r2SCAN gives Al$_2$NiY [Cmcm, no. 63] an Y 4d orbital occupancy per atom of 2.1, a normalized first moment of the occupied Y 4d projected density of states about E$_F$ of -2.14 eV, a Ni 3d orbital occupancy per atom of 8.9, a normalized first moment of the occupied Ni 3d projected density of states about E$_F$ of -2.17 eV, an Al 3p orbital occupancy per atom of 2.3 and a normalized first moment of the occupied Al 3p projected density of states about E$_F$ of -2.83 eV.